- amorphous InGaZnO4 with a low mass density of 5.24 g cm⁻³, O atom (bonded to 1 In and 2 Ga; 3.56 Å from the defect) at interstitial H (charge +1; as a hydroxyl; nearest metals In at 2.8 Å, Zn at 2.9 Å, In at 3.0 Å, Zn at 3.0 Å and In at 3.1 Å): r²SCAN (remark: not checked against measurements; a learned potential made the glass; includes a lasting rearrangement of the glass; without the cell's charged background, about 0.2 eV higher per unit of positive charge; with the core hole its sign may differ) initial-state oxygen 1s core-electron binding energy minus its mean value in the film without defects 0.00 eV, initial-state contribution to the O 1s binding energy shift, referenced to the same atom with no defect present -0.04 eV